A Hf atom (bonded to 6 O at 1.97 to 2.20 Å; 4.9 Å into the amorphous HfO2 from the SiO2/HfO2 interface nearest the channel's upper face) in a stack of HfO2/SiO2 on Si(001) was studied in HSE06 hybrid DFT (remark: one small model of the interface), where its q_IAO(Hf) in the ground state equals 1.56 e.